## C₈H₂₀ClLiO₈ (space group #15)
r2SCAN+rVV10 results
Li-site V_zz: -0.051 ×10²¹ V/m²
EFG asymmetry parameter η at the Li site: 0.85
absolute value of eQV_zz/h at the lithium nucleus: 0.049 MHz
highest zero-field quadrupole resonance frequency of the Li nuclei: 0.027 MHz
Cl-site V_zz: -0.52 ×10²¹ V/m²
EFG asymmetry parameter η at the Cl site: 0.52